Simulation summary

Crystal & Symmetry & Case & Theory & MLIP work of adhesion W_ad with Ru(0001) (MLIP-relaxed structure, no DFT relaxation) [J/m^2] \\
\hline
V3B7 & C2/m & partner: Ru(0001), face: (0 0 1) & a learned potential, on a structure that it relaxed and DFT didn't & 5.19 \\